Simulation summary

SrCa3Mg (Pm-3m)
functional: r2SCAN
local magnetic moment on Mg: 0.09 Bohr magnetons

Cl6 Pu1 Ti1 Tl1 (C2/c, #15)
functional: r²SCAN+U+rVV10
local magnetic moment on Pu: 4.79 Bohr magnetons
local magnetic moment on Ti: 1.49 Bohr magnetons

Co1 Fe1 O6 Pa1 (P4₂nm, #102)
functional: r²SCAN+U
local magnetic moment on Co: 1.35 Bohr magnetons
local magnetic moment on Fe: 3.94 Bohr magnetons

Ca1 Cr1 Mg30 O32 (P4/mmm, #123)
functional: r²SCAN+U
local magnetic moment on Cr: 3.16 Bohr magnetons

Zr2TaFe8Al (R3m)
functional: r2SCAN
local magnetic moment on Ta: -0.73 Bohr magnetons
local magnetic moment on Al: -0.13 Bohr magnetons

Li2 S3 U1 (C2/m, #12)
functional: r2SCAN
local magnetic moment on U: 1.91 Bohr magnetons

O6 Sc1 Sr2 Ti1 (C2/m, #12)
functional: r2SCAN
local magnetic moment on Ti: -0.04 Bohr magnetons

Cs2 Pa1 S3 (Cmcm, #63)
functional: r²SCAN+rVV10
local magnetic moment on Pa: 0.74 Bohr magnetons